W-Pt-In compound WPt6In [P4/mmm], neutral W-site vacancy (V_{W}), 32-atom host supercell, chemical potentials taken from the elemental phases / DFT (r2SCAN) / ΔEf -0.1 eV
vanadium manganese bromide (V2MnBr6) [C2/m], neutral Br-site vacancy (v_{Br}) (next to 1 Mn and 2 V), 27-atom host supercell, chemical potentials taken from the elemental phases / DFT (r2SCAN) (remark: not the ground state; doubtful: it includes the strain energy of another functional's geometry) / ΔEf 4.0 eV
PdCuTe4 [P2/m], neutral Pd vacancy, 24-atom cell, from the pure elements / DFT (r2SCAN) (remark: doubtful: the cells may differ in a second way, such as a distortion that only some of them made, so their differences needn't come from the stated change) / ΔEf 1.8 eV
Mg9In2Sn [P4/mmm], neutral Mg vacancy (site 4 of 4), 24-atom cell, from the pure elements / hybrid DFT (HSE06) (remark: doubtful: it includes the strain energy of another functional's geometry) / ΔEf 0.8 eV
Sn2Si5C4Ge3 [P1], neutral C vacancy (site 4 of 4), 28-atom cell, from the pure elements / DFT (PBEsol) / ΔEf -0.8 eV
palladium telluride (Pd7Te) [Fm-3m], neutral Pd antisite on the Te site (Pd_{Te}), supercell of 32 atoms, under tellurium-rich conditions / SG4 / ΔEf 1.2 eV
Sr-Al-Sn compound Sr5Al5Sn [P-6m2], neutral Sr-site vacancy (V_{Sr}) (16-fold site), 44-atom host supercell, chemical potentials taken from the elemental phases / DFT-LDA (remark: doubtful: it includes the strain energy of another functional's geometry) / ΔEf 1.9 eV
La2RuPd [Fm-3m], neutral Ru vacancy, 32-atom cell, from the pure elements / hybrid DFT (HSE06) (remark: doubtful: it includes the strain energy of another functional's geometry) / ΔEf 0.1 eV